DFT results

Crystal & System & Functional & Remark & Solute segregation energy, referenced to a substitutional site in bulk Rh (negative values favour segregation) [eV] \\
\hline
W at the Σ5 symmetric tilt grain boundary on the (310) plane with [001] tilt axis in fcc Rh & Rh-site substitution, d = 1.8 Å from the GB plane, GB area per solute 0.91 nm² & r2SCAN & this method missed its lab check & 0.10 \\